DFT results

We ran r2SCAN+rVV10 on the reaction H2 → H* + H* (dissociative adsorption) on clean monoclinic HfO₂(-111) (1.31 nm² cell) and found that its E_HOMO (slab, vs. vacuum, before reaction) is -6.86 eV, its vacuum-referenced LUMO level of the slab prior to the reaction is -2.34 eV and its μz(TS) − μz(initial surface) per cell with z pointing out of the surface is -0.07 e Å.
When a copper-on-silicon substitution in Si₂N₂O in Cmc2₁ (net spin 2 μB at charge -1 and 1 μB at charge -2) is calculated with HISS, the mass-weighted displacement ΔQ between charge states -1 and -2 is 1.17 amu^½ Å and the maximum atomic displacement between charge states -1 and -2 is 0.10 Å.